Calculated properties

Formula & Symmetry & System & Theory & Result & observed \\
\hline
cubic C3 Mg1 Mo3 & Pm-3m, no. 221 & - & r2SCAN & average volume per atom 11.3 Å³/atom & - \\
orthorhombic Ag1 Na2 Sb1 & Cmcm, no. 63 & - & HSE06 with spin-orbit coupling & theoretical E_gap 1.00 eV & - \\
tetragonal Co1 Cu2 Pt3 & P4/mmm, no. 123 & point defect V_Co×, Co-rich & r2SCAN & ΔEf 1.36 eV & - \\
hexagonal O9 Rb2 Si4 & P63/m, no. 176 & - & r2SCAN+rVV10 & crystal density 3.82 g/cm³; energy above the convex hull of competing phases -14 meV atom⁻¹; cohesive energy per atom 5.99 eV per atom & O9 Rb2 Si4 (amorphous): density 2.862 g/cm³ \\
hexagonal Mg1 Se1 & P63/mmc, no. 194 & - & HSE06 & theoretical E_gap 3.06 eV & Mg1 Se1 (zinc blende, F-43m): band gap 4.05 eV (300 K) \\
rhombohedral K1 S2 Y1 & R-3m, no. 166 & - & the study of doping limits (r2SCAN+rVV10, against HSE06's band edges) & p-type doping limit above the VBM 0.25 eV; n-type doping limit below the CBM -0.75 eV & - \\
trigonal Bi2 C3 Hf2 Hg1 Zr2 & P-3m1, no. 164 & - & r2SCAN & E_form -0.78 eV per atom & - \\
rhombohedral Y2Fe17 & - & - & r2SCAN & average volume per atom 13.7 Å³/atom & - \\
tetragonal O6 Ti1 W2 & P42/mnm, no. 136 & - & r2SCAN & bulk modulus B 282 GPa & - \\
cubic Be1 Cu1 & P213, no. 198 & - & r2SCAN & E_form -0.03 eV per atom & - \\
Lu2Ru2Sn & C2/c & - & r2SCAN & crystal density 10.86 g/cm³; energy above the convex hull of competing phases 59 meV atom⁻¹; cohesive energy per atom 5.42 eV per atom; DOS at the Fermi level 0.26 per eV per atom & - \\
KB3CN2 & Cmcm & - & r2SCAN & average volume per atom 13.0 Å³/atom & - \\
tetragonal Ba2 S2 Se2 Zr1 & I4/mmm, no. 139 & (0 0 1) facet & r2SCAN & E_surf 0.32 J/m2 & - \\
orthorhombic O5 Sn1 Ti2 & Cmcm, no. 63 & - & HSE06 & theoretical E_gap 2.38 eV & - \\
hexagonal C4 Tc1 W3 & P-6m2, no. 187 & - & r2SCAN & total magnetic moment per atom 0.00 μB/atom & - \\
rhombohedral Al18 F2 Mg5 Na2 O32 & R-3m, no. 166 & - & r2SCAN & flatness of the equilibrium crystal shape 4.97; elongation of the Wulff shape 1; formation energy of a 5 nm nanoparticle -3.141 eV per atom & - \\
trigonal C2 Hf4 In3 & P3m1, no. 156 & (0001) facet & the study of adsorption in HSE06+D4 (starting from r2SCAN's structures) & adsorption energy ΔE_H calculated with HSE06+D4 -1.11 eV & - \\
orthorhombic F1 Ni2 O11 Re3 Ru1 & Amm2, no. 38 & - & r2SCAN & modulus of rigidity (G) 87 GPa; Young's modulus 229 GPa & - \\
orthorhombic B3 Be1 W3 & Cmcm, no. 63 & (0 0 1) facet & r2SCAN & work function φ 4.55 eV & - \\
tetragonal Co1 Ga1 Zn1 & P4/nmm, no. 129 & - & r2SCAN & modulus of rigidity (G) 48.4 GPa; Young's modulus 130 GPa & - \\
monoclinic F2 H4 Mg1 N2 Zn1 & P21, no. 4 & - & r2SCAN & ε∞ (r2SCAN) 2.15 & - \\
orthorhombic B6 C6 Ca2 Pa1 & Pbam, no. 55 & (0 0 1) facet & r2SCAN & molecular CH4 adsorption energy (DFT, r2SCAN) -0.32 eV & - \\
rhombohedral Bi1 Li1 Se1 Te1 & R3m, no. 160 & - & r2SCAN+rVV10 & theoretical minimum direct energy gap 1.44 eV & - \\
monoclinic Cr3 Gd2 O12 & C2/c, no. 15 & point defect Cu_i & r2SCAN & interstitial copper binding energy 0.10 eV; ΔV_rel(Cu_i) -6.0 Å³; M_tot(host cell + one Cu atom) − M_tot(host cell) 1 Bohr magnetons & - \\